Computed values

Task: estimate the r2SCAN+rVV10 result for tricarbonyl(2,3-dimethylbutadiene)ruthenium adsorbed on (111)-oriented TiN terminated by a full monolayer of NH instead of the next plane of nitrogen (0.93 nm² periodic slab model).
Answer: change in the cell's dipole moment on adsorption (positive if its positive end points outward) -0.13 e Å, change in work function on adsorption 0.25 eV, zero-point correction to the adsorption energy 0.02 eV and harmonic entropy of adsorption (250 °C, 1 bar) -194 J/(mol K)

Task: estimate the transition-state theory on r2SCAN+rVV10 result for the reaction O-H* + Ru(tmm)(CO)3 → O-Ru(CO)3(tmm·H)* (Ru(tmm)(CO)3 = tricarbonyl(trimethylenemethane)ruthenium) on aminated m-HfO2(001) (3.8 μ-NH2 and 3.8 μ-OH per nm²) (in-plane cell area 1.06 nm², pressure of the gas 10 Pa) (remark: this method missed its lab check on sticking probabilities; a lower path may exist; a lower, reacted state exists; crowded by its periodic images; the slab has a lower form; with estimated vibrations).
Answer: log10 of the net rate per site in s⁻¹, ignoring competing reactions (150 °C) -22.2, log10 of the net rate per site in s⁻¹, ignoring competing reactions (250 °C) -17.9, log10 of the net rate per site in s⁻¹, ignoring competing reactions (350 °C) -15.0 and log10 of the net rate per site in s⁻¹, ignoring competing reactions (450 °C) -12.8